4H-SiC (space group P63mc), O on C's site next to S on C's site, in its lowest form at each charge / DFT-r2SCAN (remark: not checked against measurements) / P$_{min}$ (q = 0), lowest principal value of the elastic dipole tensor P$_{ij}$ (P > 0 for expansion): 8.4 eV / median of the three elastic dipole tensor eigenvalues for the defect with charge 0 (positive when the crystal tends to expand): 20.2 eV / highest principal component of the elastic dipole tensor, P$_{max}$ (charge state 0, positive for expansion of the host): 34.7 eV